{"formula": "ordered W₀.₅Mo₀.₅S₀.₅Se₁.₅", "sg": "P3m1, #156", "xc": "HSE06+D3(BJ)", "formation energy per atom [eV per atom]": -0.77}
{"formula": "Ta₆Ge₂P", "sg": "P6̄2m, #189", "xc": "r2SCAN-L", "remark": "doubtful: it includes the strain energy of another functional's geometry", "formation energy per atom [eV per atom]": -0.38}